First-principles data

* substitutional In on the Si site near the a-SiO2/a-InGaZnO4 interface, model 2, layer: amorphous SiO2, distance from interface 1: 5.7 Å, bonded atoms: 4 O: HISS (remark: one site in one model; shallow levels aren't counted) q(EF = E_VBM), a-InGaZnO4 1 e, q at EF = E_CBM of amorphous InGaZnO4 -1 e
* Zn on Al's site near the interface of amorphous Al2O3 on amorphous InGaZnO4, 4.9 Å into the amorphous Al2O3 from interface 2, at a site bonded to 5 O: HSE06 (remark: one site in one model; shallow levels aren't counted) q(EF = E_VBM), a-InGaZnO4 1 e, q at EF = E_CBM of amorphous InGaZnO4 -1 e
* Si_Hf-H complex near the a-HfO2/a-InGaZnO4 interface, 2.6 Å from interface 1 on the amorphous HfO2 side: TASK (remark: one site in one model; shallow levels aren't counted; includes a wider rearrangement of the stack; its depth differs with its charge) q(EF = E_VBM), a-InGaZnO4 3 e, q at EF = E_CBM of amorphous InGaZnO4 1 e